Simulation summary

Formula & Space group & System & Method & Remark & Result \\
\hline
MgB$_{2}$GeO$_{6}$ & No. 148 & - & r2SCAN & - & volume 8.7 A^3/atom \\
PdAu$_{2}$In & No. 123 & - & HSE06 & without LO-TO splitting & highest optical phonon frequency at Γ 153 1/cm \\
PbZn$_{3}$SSe$_{3}$ & No. 8 & - & PBEsol & - & static k value 14.3 \\
ScIrCu$_{6}$ & No. 225 & - & PBEsol & - & Voigt-Reuss-Hill Poisson ratio ν$_{VRH}$ 0.379 \\
Mo$_{3}$Nb & No. 63 & - & PBEsol & - & ρ(300 K) 4.5 uOhm cm \\
LaRhAs & No. 109 & - & r2SCAN & without LO-TO splitting & highest optical phonon frequency at Γ 243 1/cm \\
Ni$_{3}$Sb & No. 221 & - & PBEsol+DMFT & - & largest long-lived d-shell local moment in the paramagnetic state 0.089 μB; maximum equal-time d-shell moment 0.982 μB; quasiparticle mass renormalisation 1.488 \\
BaRhCoSb2 & I-4m2 & - & r2SCAN & - & volume 24.1 A^3/atom \\
Na4In2PSb & Amm2 & - & PBEsol & - & volume 25.7 A^3/atom \\
Hg$_{8}$Se$_{5}$Te$_{3}$ & No. 156 & - & LDA & - & computed bandgap 0.00 eV \\
InSbSe$_{2}$ & No. 166 & - & GAM & - & formation enthalpy -0.16 eV/atom \\
ZnInAlSe4 & I-4 & - & r²SCAN+rVV10 & - & formation enthalpy -0.86 eV/atom \\
NaAgGa$_{2}$Te$_{4}$ & No. 82 & -0.75% biaxial strain in the (001) plane & PET-OMat-S (machine-learned potential) & - & strain energy 0.401 meV/atom; mean in-plane stress σ$_{∥}$ (positive = tensile) -0.246 GPa \\
Sn$_{2}$PtS$_{3}$Se$_{3}$ & No. 156 & - & rVV10 & without LO-TO splitting & highest optical phonon frequency at Γ 301 1/cm \\
Zr$_{3}$PtCu$_{2}$Zn$_{3}$ & No. 189 & - & TM & - & electronic DOS in a window of about ±0.2 eV centered on the Fermi energy 0.915 states/eV per atom \\
TiW$_{5}$Al$_{2}$C$_{4}$ & No. 156 & - & PET-OMAD-S (machine-learned potential) & - & Voigt–Reuss–Hill shear modulus 100.8 GPa; Hill-averaged Young's modulus 262.1 GPa; c$_{11}$ 320.3 GPa; c$_{12}$ 144.5 GPa; c$_{13}$ 175.3 GPa; c$_{33}$ 350.6 GPa \\